DFT results

When cubic AuCo7 (Fm-3m) is calculated with r2SCAN meta-GGA, the electronic DOS in a window of about ±0.2 eV centered on the Fermi energy is 0.984 states/eV per atom, the spin polarization ratio near the Fermi energy is -73.42 % and the maximum site-projected spin moment is 1.952 μ_B.
We ran SCAN on orthorhombic gold (Cmcm) and found that its electronic DOS in a window of about ±0.2 eV centered on the Fermi energy is 0.283 states/eV per atom and its mean Fermi speed is 13.26 10⁵ m/s.
We ran WC on SnAg2SbBi2 (Cm) and found that its electronic DOS in a window of about ±0.2 eV centered on the Fermi energy is 0.367 states/eV per atom.
We ran AM05 on rock-salt cadmium selenide (applied [110]–[001] shear of +3.6%) and found that its electronic DOS in a window of about ±0.2 eV centered on the Fermi energy is 0.307 states/eV per atom and its mean Fermi speed is 4.015 10⁵ m/s.